PBEsol gives a (100) slab of As2Ga3P in Pmn2_1 (film thickness 7.9 Å) an E_vac − E_VBM of 5.1 eV.